Within r²SCAN+rVV10 on r²SCAN geometries, one impact of a neutral 25 eV C atom on clean monoclinic HfO2(-111) surface (incident along the normal, on a line that passes 0.80 Å from O 1.2 Å below the top and 1.59 Å from Hf 1.2 Å below the top, slab at 0 K) (remark: not checked against measurements; one trajectory, not a mean) is found to have a net energy change after the C impact: relaxed slab with the C plus whatever left it at rest, minus pristine slab plus free C of -3.33 eV.

S replacing Si at the NiSi2(111)/TiN(111) coincidence interface (Si-terminated NiSi2, N-terminated TiN) (one solute atom per 0.88 nm², matched at 7:12 surface cells, rotated by 10.9°, TiN strained by -2.8% and -2.8%) was studied in r2SCAN (remark: not checked against measurements; an idealized interface, with no sites tried inside the TiN; the fracture surfaces are metastable; the conductor would break within itself first), where its surface segregation energy of a substitutional solute from bulk NiSi2 onto the NiSi2 fracture surface (< 0 when bound) equals -3.16 eV.

Cadmium impurity atoms dissolved in RuSi (Pm-3m, No. 221) (rich limits set by the pure elements or spontaneous vacancies, ignoring other compounds) was studied in PBEsol on r²SCAN geometries (remark: not checked against measurements; this route is in doubt), where its Q_int (equilibrium, Ru-rich, from the most stable site) equals 9.48 eV and its Q_int (equilibrium, Si-rich, from the most stable site) equals 8.56 eV.

the reaction Ru(chd)(CO)3* → Ru(cyclo[CH2CHCHCHCHCH])(CO)3* + H* on Ru(10-15) precovered with 11.8 H per nm² (1.69 nm² cell, chd: 1,3-cyclohexadiene) was studied in optB88-vdW//rev-vdW-DF2 (remark: the same calculation in rev-vdW-DF2 missed its lab check on clean surfaces' barriers), where its transition-state energy referenced to the vapor-phase reactant equals -1.46 eV.

SiGe (F-43m) with Zn on 1.56% of the Si sites (3.7×10²⁰ cm⁻³) (ordered alloy, periodic array of neutral dopants, at the undoped r2SCAN lattice, no spin-orbit coupling) was studied in r2SCAN (remark: not checked against measurements), where its calculated host E_g without dopants equals 0.773 eV.

An O atom (bonded to 4 Zn; 3.17 Å from the defect) at an O vacancy holding one H (charge +1; as H on metal; the missing O was bonded to 4 Zn; nearest metals Zn at 1.6 Å, Zn at 2.0 Å, Zn at 2.1 Å, Zn at 2.9 Å and Zn at 3.5 Å) in amorphous gallium zinc oxide with an atomic Ga:Zn ratio of 1:5 was studied in LAK on r²SCAN geometries (remark: such values missed their lab check; a learned potential made the glass), where its C_Q(¹⁷O) equals -2.70 MHz.

Ba4Zr3O10 in the Ruddlesden-Popper structure ((001) film at 0% biaxial strain, space group I4/mmm) was studied in r²SCAN+rVV10 (remark: not checked against measurements), where its average length of the bonds to barium equals 2.914 Å, its shortest Ba bond length equals 2.627 Å, its ECoN(Ba) equals 10.3, its Δr_max(Ba) from the ideal site equals 0.06 Å, its average length of the bonds to zirconium equals 2.099 Å and its shortest Zr bond length equals 2.089 Å.

An O atom (neighbours Ga at 1.90 Å (which has 4 O), In at 2.12 Å (5 O), In at 2.29 Å (6 O), In at 2.32 Å (5 O)) in a-InGaZnO (In:Ga:Zn = 2:1:1) (defect-free, quenched sample 5, 1 eV broadening, energy scale calibrated to ZnO's measured peak) was studied in r²SCAN with half a core hole (remark: not checked against measurements; a learned potential made the glass), where its O K-edge absorption cross section at the 1st of 2 peaks equals 1.14 Mb and its O K-edge XAS peak cross-section (peak 2 of 2) equals 0.98 Mb.

An In atom (with a share of the trapped electrons; neighbours O at 2.08, 2.22, 2.36 and 2.56 Å; nearest metal Zn at 3.11 Å; 2.16 Å from the defect) at interstitial H (charge -1; as a hydroxyl; nearest metals In at 2.2 Å, In at 2.5 Å, Zn at 2.5 Å, In at 2.9 Å and Zn at 3.2 Å) in amorphous indium zinc oxide with an atomic In:Zn ratio of 2:1 was studied in r2SCAN (remark: not checked against measurements; a learned potential made the glass; it may ionize in a larger cell; metals trap two of the electrons, and in HSE06 such forms are almost never as stable as charge +1; without the cell's charged background, about 0.2 eV higher per unit of positive charge; with the core hole its sign may differ), where its In 1s binding energy shift in the initial-state approximation, relative to the In mean in the pristine film equals 0.51 eV and its initial-state In 1s core-level binding energy shift relative to the same atom in the defect-free structure equals 0.36 eV.

Li on the Ga site (Li(Ga)) in ordered Ga0.75Al0.25P (P-43m, No. 215) (an ordered alloy) was studied in HSE06 (remark: a further charge may be stable), where its lower end of the stable charge-state range equals -2 e.

Within RPA@PBEsol//r²SCAN+rVV10, the reaction O(surface) + H2S(g) → S(surface) + H2O(g) on initially bare bixbyite Y2O3(111), after replacing 3.1 O per nm² by S (1.94 nm² cell) (remark: not checked against measurements) is found to have a mean energy of reaction for building up this coverage from zero of -0.04 eV.

The recoil ejection of SiF from the surface of H-terminated Si0.5Ge0.5(100)-(2×1), one H per dimer atom, with F replacing H at 1.6 nm⁻² (kick along the outward normal to the group SiF as a whole, which has 1 Si-Si and 2 Si-Ge bonds to the surface and whose Si lies 1.55 Å below the highest atom, 1.22 nm² cell at 0 K) was studied in r2SCAN (remark: Bader's method divides the host's own bonds unreliably), where its Bader charge on the kicked Si atom before the kick equals 1.00 e, its mean Bader charge on the bonded Ge neighbors before the kick equals -0.02 e and its mean Bader charge on the bonded Si neighbors before the kick equals 0.12 e.

A Zn atom (with a share of the trapped electrons; neighbours O at 1.97, 2.09 and 2.12 Å; nearest metal In at 2.55 Å; 4.7 Å from the defect) at interstitial H (charge -1; as a hydroxyl; nearest metals In at 2.6 Å, Zn at 2.7 Å, In at 2.7 Å, Zn at 2.9 Å and Zn at 2.9 Å) in amorphous indium zinc oxide with an atomic In:Zn ratio of 1:3 was studied in HSE06 ΔSCF on r²SCAN geometries (remark: not checked against measurements; a learned potential made the glass; it may ionize in a larger cell; metals trap two of the electrons, and in HSE06 such forms are almost never as stable as charge +1; includes a lasting rearrangement of the glass; without the cell's charged background, about 0.2 eV higher per unit of positive charge), where its ΔBE(Zn 2p) relative to the Zn mean in the defect-free film equals 0.25 eV.

Within PBE0-D3(BJ)//ωB97X-D3(BJ), the gas-phase ion-pair formation e⁻ + TeMePh → TeMe⁻ + Ph⁺ + e⁻ (remark: not checked against measurements) is found to have a 0 K thermochemical limit for the reaction of 9.29 eV.

Au on a lattice site (Au(C)) in cubic diamond (C) (net spin 1 μB at charge +2 and 2 μB at charge +1) was studied in HISS (remark: the spin is unsure; such values missed their lab check), where its vertical emission energy for radiative electron capture at charge state +2 equals 5.03 eV, its vertical photoionization energy for electron emission from charge state +1 equals 5.48 eV, its vertical optical emission energy, defect to valence band, charge +1 before capture equals 0.54 eV and its vertical excitation energy from the VBM to the defect level, initial charge state +2 equals 0.99 eV.

a bilayer of SnSSe (S-Sn-Se from the bottom) on GaSe sliding from AbbA BcA to AbbA CaB stacking (sites lettered from the bottom, anions in capitals, strained to a common lattice) was studied in r²SCAN+rVV10 (remark: not checked against measurements; the shear stress is rough), where its peak interlayer shear stress (out of AbbA BcA stacking) equals 347 MPa.

Within r²SCAN+rVV10//rev-vdW-DF2, the reaction Ti(CH3)(Cp)* → Ti(CH3)* + (Cp)* on Si/Ti-terminated C54-TiSi2(131) (axes a < b < c) (remark: the same calculation in rev-vdW-DF2 missed its lab check; the saddle has no imaginary mode on a rigid slab; the surface itself rearranges; the barrier may be too low, as DFT didn't follow the whole path; a much lower path may exist; DFT didn't follow the whole path) is found to have an activation energy (E_a) relative to the adsorbed reactant state of 1.85 eV.

Within r²SCAN+rVV10, Cl adsorbed on clean AlN(10-10), coverage 13.0 nm⁻² (0.93 nm² cell) (remark: a rebuilt layer, which a real surface needn't reach; from a provisional projection) is found to have a mean ICOHP per intact N–Al back bond in the modified surface, surface N carrying 1 added Cl of -5.24 eV.

the aqueous Si-N bond scission in Si(SiH3)(NH2)2-NHSiH3, a silicon-rich nitride cluster, by HF (3 further explicit waters, etchant at 1 mol/L, associative path) was studied in ωB97M-V/C-PCM//B3LYP-D4 (remark: this method missed its lab check), where its Gibbs free energy change at 25 °C from the separated reactants to transition state 1 (Si-F bond-forming step) equals 13.2 kJ mol⁻¹.

Within PBE0-D3(BJ)/SMD//B3LYP-D4, the aqueous reaction NH2OH + H16OSi10 (SMILES O[Si]12[SiH2][SiH]3[SiH2][SiH]([SiH2][SiH]([SiH2]3)[SiH2]1)[SiH2]2) → H19NO2Si10 (SMILES NO[Si]1(O)[SiH2][SiH]2[SiH2][SiH]([SiH3])[SiH2][SiH]([SiH2]2)[SiH2]1) (undissociated molecules at 1 mol/L in pure water, no explicit solvent) (remark: checked against only a few measurements) is found to have a G(products) − G(reactants) at 25 °C of -26.0 kJ mol⁻¹.

Within harmonic transition-state theory on rev-vdW-DF2, the reaction SiBr* + H* → HBr* + Si* on Si-terminated ZrSi2(021) (axes c < a < b) (remark: this method missed its lab check on barriers; only an estimate, as no saddle converged) is found to have a log₁₀(k_1/s⁻¹), forward step, per site with θ = 1 for each adsorbed reactant, T = 200 °C of -4.9, a log₁₀(k_1/s⁻¹), forward step, per site with θ = 1 for each adsorbed reactant, T = 300 °C of -1.8, a log₁₀(k_1/s⁻¹), forward step, per site with θ = 1 for each adsorbed reactant, T = 400 °C of 0.4 and a log10 of the reverse reaction rate per site in s⁻¹ at unit coverages and 300 °C of 11.2.

Pt_2 on clean NiAl(110) (unreacted with the surface) was studied in RPBE (remark: the same calculation in r2SCAN+rVV10 missed its lab check), where its relative energy of the upright or heaped isomer with respect to the flat-lying isomer equals 2.65 eV.

Within HSE06, V_O–S complex near the a-SiO2/a-InGaZnO4 interface, model 2 (1.3 Å into the amorphous InGaZnO4 from interface 2) (remark: one site in one model; shallow levels aren't counted; the passivant doesn't stay bonded at the defect; includes a wider rearrangement of the stack; a more oxidized form may be more stable; its depth differs with its charge) is found to have an equilibrium trap charge state with E_F at E_v of a-InGaZnO4 of 6 e.

Within RPBE ΔSCF on r²SCAN+rVV10 geometries, a Cl atom (bonded to 3 Ta of the surface; one of 2 alike) of the adsorbed product of the step WCl4* → WCl3* + Cl* (earlier: WCl5 dissociates at its bond to Cl) on bare (110)-oriented tantalum surface (coverage 0.81 per nm²) (remark: its lab check passed, but had no case like this; the product may have lower forms) is found to have a Cl 2p3/2 core-level binding energy (CLBE, Fermi-level reference, aligned to one measured peak) of 199.72 eV.